Simulation summary

Crystal & Symmetry & Case & Theory & Remark & Result \\
\hline
Hf2TiNi4Ge4 & Immm & neutral Ni-on-Ge antisite (9-fold site), 33-atom cell & vdW-DF3-opt2 & - & electronic density of states near the Fermi level (within about 0.4 eV) 0.553 states/eV per atom \\
Y2Pt3CuGa4 & C222 & Lu substituting for Y, 1 in 6 & PBEsol & - & electronic density of states near the Fermi level (within about 0.4 eV) 0.516 states/eV per atom \\
ScPtPd2 & P4/mmm & V_Sc (q = 0) defect, 32-atom cell & r²SCAN+SOC & - & electronic density of states near the Fermi level (within about 0.4 eV) 0.792 states/eV per atom \\
LaMnRhGe2 & I-4m2 & - & r2SCAN & - & electronic density of states near the Fermi level (within about 0.4 eV) 0.484 states/eV per atom; maximum local spin moment 3.519 μ_B \\
Ti5TaIr2 & P-4m2 & - & r²SCAN+rVV10 & - & electronic density of states near the Fermi level (within about 0.4 eV) 1.078 states/eV per atom \\
Sc2V2GeSi & P4mm & - & HSE06 & - & electronic density of states near the Fermi level (within about 0.4 eV) 0.438 states/eV per atom; DOS spin polarization near EF 31.54 %; maximum local spin moment 0.249 μ_B \\
AuCuInSn3 & P3m1 & V_Cu (q = 0) defect (next to 2 In and 6 Sn), 36-atom cell & r²SCAN+SOC & - & electronic density of states near the Fermi level (within about 0.4 eV) 0.400 states/eV per atom \\
TiCr2 & Fd-3m & Ta_Ti defect, 1 in 8 & HISS & - & electronic density of states near the Fermi level (within about 0.4 eV) 0.344 states/eV per atom \\
Ti3SiC & Cmcm & - & HSE06 & - & electronic density of states near the Fermi level (within about 0.4 eV) 0.442 states/eV per atom \\
W3SnS4Se4 & Pm & As substituting for S (site 1 of 4), 1 in 8 & r²SCAN+D3(BJ) & - & electronic density of states near the Fermi level (within about 0.4 eV) 0.332 states/eV per atom \\
MAX-phase Ti2GaC & - & Si_C defect, 25% Si & LDA & - & electronic density of states near the Fermi level (within about 0.4 eV) 0.564 states/eV per atom \\
PtPdAgAl & P4mm & Pd_Al (q = 0) defect, 32-atom cell & r2SCAN & - & electronic density of states near the Fermi level (within about 0.4 eV) 0.269 states/eV per atom \\
W2Mo2P5As3 & Cm & V_As (q = 0) defect (next to 2 Mo, 1 P and 1 W), 36-atom cell & r²SCAN+SOC & - & electronic density of states near the Fermi level (within about 0.4 eV) 0.331 states/eV per atom \\
HfSc8Ge3N3 & P1 & close pair & HSE06 & - & electronic density of states near the Fermi level (within about 0.4 eV) 0.438 states/eV per atom \\
HfCuSn & P4/nmm & Ti_Hf defect, 1 in 8 & PBEsol & - & electronic density of states near the Fermi level (within about 0.4 eV) 0.454 states/eV per atom \\
Zr3InN2 & P63/mmc & P substituting for N, 1 in 12 & PBEsol & - & electronic density of states near the Fermi level (within about 0.4 eV) 0.455 states/eV per atom \\
hcp Co & - & Ge_Co defect, 6.25% Ge & PBEsol & - & electronic density of states near the Fermi level (within about 0.4 eV) 1.010 states/eV per atom; DOS spin polarization near EF -43.44 %; total magnetization of the cell 22.11 μ_B; maximum local spin moment 1.607 μ_B \\
Nb2Cr3Al & R-3m & - & r²SCAN+rVV10 & - & electronic density of states near the Fermi level (within about 0.4 eV) 0.585 states/eV per atom \\
ordered Mg0.625Zn0.375 & C2/m & Au_Zn defect (next to 8 Mg and 4 Zn), 1 in 12 & LDA (VWN) & doubtful & electronic density of states near the Fermi level (within about 0.4 eV) 0.323 states/eV per atom \\
Mg3In & P63/mmc & - & r²SCAN+D4 & - & electronic density of states near the Fermi level (within about 0.4 eV) 0.397 states/eV per atom \\
A15 V3Au & Pm-3n & Ta substituting for Au, 1 in 8 & PBEsol & - & electronic density of states near the Fermi level (within about 0.4 eV) 1.291 states/eV per atom \\
TaW4Mo3 & Pmmm & V_W (q = 0) defect (next to 4 Mo and 4 Ta), 32-atom cell & r2SCAN & - & electronic density of states near the Fermi level (within about 0.4 eV) 0.484 states/eV per atom \\
BiPTe & Pnma & - & BEEF-vdW & - & electronic density of states near the Fermi level (within about 0.4 eV) 0.213 states/eV per atom \\
Y2HfN3 & P-3m1 & Ta substituting for Hf, 1 in 4 & r²SCAN+SOC & - & electronic density of states near the Fermi level (within about 0.4 eV) 0.216 states/eV per atom \\
SrNiSi & P4/nmm & V_Ni (q = 0) defect, 24-atom cell & HSE12s & - & electronic density of states near the Fermi level (within about 0.4 eV) 0.464 states/eV per atom \\
Ag12InSn3 & P4/mmm & V_Sn (q = 0) defect (site 2 of 2), 32-atom cell & LDA & doubtful & electronic density of states near the Fermi level (within about 0.4 eV) 0.322 states/eV per atom \\
C49 TiSi2 & - & Cd_Si defect (12-fold site), 1 in 20 & r2SCAN & - & electronic density of states near the Fermi level (within about 0.4 eV) 0.279 states/eV per atom \\
MgFe2 & Fd-3m & - & PBEsol & - & electronic density of states near the Fermi level (within about 0.4 eV) 0.982 states/eV per atom; DOS spin polarization near EF -17.30 %; maximum local spin moment 1.652 μ_B \\
Nb & - & - & r2SCAN & - & electronic density of states near the Fermi level (within about 0.4 eV) 1.376 states/eV per atom \\
Cr6InSi & Pm-3 & V_In (q = 0) defect, 32-atom cell & PBEsol & - & electronic density of states near the Fermi level (within about 0.4 eV) 0.807 states/eV per atom \\
LaYAuSi3 & Fmmm & - & r²SCAN+D3(BJ)-ATM+SOC & - & electronic density of states near the Fermi level (within about 0.4 eV) 0.322 states/eV per atom \\
La6As3TeSe2 & P-1 & S_Se defect, 1 in 6 & PBEsol & - & electronic density of states near the Fermi level (within about 0.4 eV) 0.412 states/eV per atom \\